Calculated properties

According to r2SCAN+rVV10, anatase TiO2 with 2 Sc for Ti and 1 O vacancy in 16 formula units (lowest arrangement found, stress-free, space group Pm) (remark: not checked against measurements) has an average bond length at the Sc sites of 2.077 Å, a shortest Sc–ligand distance of 1.990 Å, a Sc effective coordination number of 5.6, a largest Sc displacement magnitude u<sub>max</sub> from ideal positions of 0.05 Å, an average bond length at the Ti sites of 1.933 Å and a shortest Ti–ligand distance of 1.803 Å.
At the r2SCAN+rVV10 level, the 180° domain wall on (10-10) in wurtzite Al0.333Sc0.333Ga0.333N (the zigzag inversion boundary IDB*, one random arrangement of 216 sites) shows an average length of the bonds formed by Sc within a ferroelectric domain of 2.075 Å, an average length of the bonds formed by Al within a ferroelectric domain of 1.910 Å, an average length of the bonds formed by Ga within a ferroelectric domain of 1.961 Å, a mean bond length d<sub>av</sub> of Sc in the domain-wall layer of 2.073 Å, a mean bond length d<sub>av</sub> of Al in the domain-wall layer of 1.906 Å and a mean bond length d<sub>av</sub> of Ga in the domain-wall layer of 1.954 Å.
At the r2SCAN+rVV10 level, Sc/Sb-substituted TiO<sub>2</sub> with the α-PbO<sub>2</sub> crystal structure (2 Ti-site Sc and 2 Ti-site Sb per 8 f.u.) (lowest arrangement found, stress-free, space group C2/c) (remark: not checked against measurements; the α-PbO2-type cell is partly reconstructed; the α-PbO2-type cell's phonons weren't tested) shows an average bond length at the Sc sites of 2.140 Å, a Sc effective coordination number of 5.8, an average bond length at the Ti sites of 1.942 Å, a Ti effective coordination number of 5.7, an average bond length at the Sb sites of 1.981 Å and a Sb effective coordination number of 6.
According to r2SCAN+rVV10, perovskite SrTiO3 with 1 La for Sr and 1 Sc for Ti in 8 formula units (one quasi-random cell, stress-free, space group R3) (remark: not checked against measurements) has an average bond length at the Sc sites of 2.056 Å, a shortest Sc–ligand distance of 2.041 Å, a Sc effective coordination number of 6, a largest Sc displacement magnitude u<sub>max</sub> from ideal positions of 0.05 Å and a largest O displacement magnitude u<sub>max</sub> from ideal positions of 0.28 Å.